Task: estimate the scalar-relativistic r²SCAN result for the Cr–Ga pair (neutral atoms, isolated) (lowest electronic state found, the interaction energy over the bare nuclei's repulsion) (remark: not checked against measurements).
Answer: screening function χ at an internuclear separation of 1.2 Å 0.00436, screening function χ at an internuclear separation of 1.3 Å 0.00304, screening function χ at an internuclear separation of 1.4 Å 0.00212, screening function χ at an internuclear separation of 1.5 Å 0.00148, screening function χ at an internuclear separation of 1.6 Å 0.00101 and screening function χ at an internuclear separation of 1.8 Å 0.000387

Task: estimate the RPBE//rev-vdW-DF2 result for Ta(HN(CH3)2)(N(CH3)2)2(NH) adsorbed on N-terminated ε-TaN(10-11) (remark: the same calculation in rev-vdW-DF2 missed its lab check).
Answer: energy of formation from Ta(s), CH4(g), NH3(g) and H2(g) 4.06 eV

Task: estimate the r²SCAN-D4//PBE0-D3(BJ) result for the gas-phase reaction SnEtCl3 → SnHCl3 + C2H4 (remark: not checked against measurements).
Answer: ΔH^‡(298 K), single step 297.5 kJ mol⁻¹

Q: What does ωB97X-D3(BJ) give for gaseous CF2I⁺ (singlet, cation of: difluoroiodomethyl radical)?
A: The Hirshfeld charge on C is 0.31 e, the Hirshfeld charge on each F atom is 0.09 e and the Hirshfeld charge on I is 0.51 e.

Q: What does DFT-r2SCAN give for a Zn atom (neighbours O at 1.93, 1.95, 1.97 and 2.16 Å; nearest metal Zn at 2.98 Å; 2.23 Å from the defect) at interstitial H (charge +1; as a hydroxyl; nearest metals Zn at 2.2 Å, Zn at 2.3 Å, In at 2.7 Å, In at 2.8 Å and Zn at 2.9 Å) in amorphous In-Zn oxide (In:Zn = 1:3) (remark: such values missed their lab check; a learned potential made the glass)?
A: The ⁶⁷Zn quadrupole coupling constant (C_Q) is 24.1 MHz and the quadrupolar asymmetry parameter η_Q is 0.54.

Task: estimate the PBEsol on r²SCAN geometries result for the (112) coherent twin boundary in cubic V (Im-3m) (after sliding sideways from the ideal structure, under 2% compressive biaxial strain in the plane) (remark: not checked against measurements).
Answer: fault energy per unit area 272 mJ/m²

Q: What does r²SCAN+rVV10//rev-vdW-DF2 give for IrF6(ads) on NH-precovered Ir(111) with a NH areal density of 3.9 × 10^14 cm⁻² (1.03 nm² cell) (remark: the same calculation in rev-vdW-DF2 missed its lab check on clean surfaces; the layer has a lower arrangement that the search missed; the search may have missed a lower arrangement of the layer)?
A: The adsorption energy E_ads (negative = bound) is -3.61 eV and the weakening of adsorption relative to the clean surface (positive if weaker) is -0.70 eV.

Q: What does RPBE//rev-vdW-DF2 give for the conversion of adsorbed Ti(NH)F3 to adsorbed Ti(HF)NF2 on the N/Ti-terminated TiN(100) surface (remark: this method puts whole depositions too far uphill; a bond is so stretched that an adsorbate may be little more than its pieces)?
A: The reaction energy at infinite separation of the adsorbed species is 2.13 eV.

Q: What does r²SCAN+rVV10//rev-vdW-DF2 give for the reaction cyclo[CH(SiCl2)CHCHCHCH]* → cyclo[CH(SiCl)CHCHCHCH]* + Cl* on Si-terminated TaSi2(10-12) (remark: the same calculation in rev-vdW-DF2 missed its lab check)?
A: The activation barrier relative to the adsorbed reactant is 0.34 eV.

Q: What does DFT-PBEsol give for wurtzite-structure AlN containing 8.33 at.% calcium and 8.33 at.% zirconium relative to total cations ((0001) film at -1% biaxial strain, one quasi-random Al40Ca4Zr4N48 cell, single domain) (remark: the same calculation in r2SCAN+rVV10 missed its lab check)?
A: The d33,f (clamped film, out-of-plane) is 5.54 pm/V.

Task: estimate the r²SCAN (VASP) result for Be on In's site at the intrinsic stacking fault on (111) in InP (F-43m) (charge -1).
Answer: beryllium Bader net charge at the nearest site to the fault plane 1.6 e, d_min(Be–P) at the site closest to the fault plane 2.266 angstrom, off-site shift Δr(Be) at the site closest to the fault 0.00 angstrom, QTAIM charge of Be at a site remote from the fault 1.6 e, distance from Be to its nearest P neighbor in the bulk-like region far from the fault 2.265 angstrom and off-site shift Δr(Be) at a site remote from the fault 0.00 angstrom

Q: What does HSE06-D3(BJ)//r²SCAN+rVV10 give for the reaction La-O-H* + HfCl4 → La-O-HfCl3* + HCl (next cycle's ligand exchange; following O-H* + LaCp3 → O-La(C5H5)2* + CpH and then O-La(C5H5)2* + H2O → O-La(C5H5)(OH)* + CpH and then O-La(C5H5)(OH)* + H2O → O-La(OH)2* + CpH; the grafted La is bonded to two O and two OH of the surface) on α-cristobalite SiO2(101) with single silanols (one OH per surface Si) at 4.9 per nm² (1.63 nm² cell) (remark: not checked against measurements; other bonds change too; the reference surface relaxed to a lower form)?
A: The ΔE_rxn from the separated reactants to the separated products is -0.29 eV, the energy of the adsorbed products relative to the separated reactants, before desorption is -0.67 eV and the ΔE_des of the gaseous product is 0.38 eV.